DFT results

When Ni2Pd2Pt2Si3 [Amm2, #38] is calculated with PBE, the volume is 13.8 Å³ per atom. We ran PBE on Hf substituting for Ti in O3-NaTiO2 [R-3m] (25% Hf) and found that its density of states within about 0.4 eV of the Fermi level is 0.493 states/eV per atom. When a neutral vacant Ta site (Va_Ta) in a sheet of AsBrTa (36-atom supercell) is calculated with PBE (remark: doubtful), the work function is 4.17 eV. We ran LDA on a two-dimensional (2D) nanosheet of SSe3SnZr [Cm, #8] (2-layer slab) and found that its cleavage energy is 0.23 J/m². When a (100)-oriented surface of GeNi2Si [P2_1, #4] (9.3 Å thick film) is calculated with PET-OMat-S (machine-learned potential), the surface energy is 0.55 J/m². We ran PET-OMat-S (machine-learned potential) on a (11-20)-oriented surface of CuGeLa [P6_3/mmc, #194] (4.3 Å thick film) and found that its surface energy is 1.13 J/m². When S substituting for N (site 1 of 2) in Ga2NP [P3m1] (1 in 8) is calculated with LDA, the calculated gap between filled and empty levels is 0.000 eV. We ran r2SCAN on a Sb atom occupying a Se lattice site (Sb_Se) in HSeY [P-6m2, #187] (site fraction 1/8) and found that its net spin moment of the cell is 0.926 μB and its largest spin moment on one atom is 0.260 μB. We ran PBE on a (100)-oriented surface of HfN2Zr [Pmmn, #59] (4.7 Å thick film) (remark: doubtful: it includes the strain energy of another functional's geometry) and found that its surface energy is 2.54 J/m². When the (11-20) surface of Al2PSb [R3m] (4.1 Å film) is calculated with PBE, the ionization potential is 5.54 eV. When a (001)-oriented surface of rock salt AsY (11.5 Å thick film) is calculated with PBEsol, the surface energy is 0.78 J/m². When a (100)-oriented surface of S4TeZn5 [I-4m2, #119] (7.8 Å thick film) is calculated with HSEsol, the ionization potential is 5.62 eV.